{"compound": "Ba4 Bi3 O12 Si1", "space_group": "R-3", "method": "DFT (r2SCAN)", "energy of formation [eV per atom]": -2.18}
{"compound": "O2 Sn1 V1", "space_group": "R-3m", "method": "DFT (r2SCAN)", "energy of formation [eV per atom]": -1.88}
{"compound": "As1 Mo2 Si1", "space_group": "P-6m2", "method": "DFT (r2SCAN)", "energy of formation [eV per atom]": -0.29}
{"compound": "LiSm2IrO6", "space_group": "P21/c", "method": "DFT (r2SCAN)", "energy of formation [eV per atom]": -2.57}
{"compound": "Bi1 Cs3", "space_group": "Fm-3m", "method": "r2SCAN+rVV10", "energy of formation [eV per atom]": -0.54}
{"compound": "O3 Sc2", "space_group": "Pbcn", "method": "DFT (r2SCAN)", "energy of formation [eV per atom]": -3.79, "measured": "O3 Sc2 (Ia-3): formation enthalpy = -1908.7 kJ/mol (298 K)"}
{"compound": "Al4 As12 Li4 Mg12 Si1", "space_group": "I23", "method": "hybrid DFT (HSE06)", "energy of formation [eV per atom]": -0.55}
{"compound": "Tl2La4Ag4Te9", "space_group": "C2/m", "method": "DFT (r2SCAN)", "energy of formation [eV per atom]": -1.11}